- MgCuSSe (R3m, #160): DFT (r2SCAN) electronic density of states near the Fermi level (within about 0.2 eV) 0.610 states/eV per atom
- CoNi2Si3 (P4/mmm, #123): LAK electronic density of states near the Fermi level (within about 0.2 eV) 0.391 states/eV per atom
- Ca2AuP (R3m, #160): r2SCAN+D4 me* 0.48 m_e
- ordered Hf0.5Zr0.5Se2 (P2/m, #10): PET-OMat-S (machine-learned potential) (remark: doubtful: it includes the strain energy of another functional's geometry) formation enthalpy -1.34 eV per atom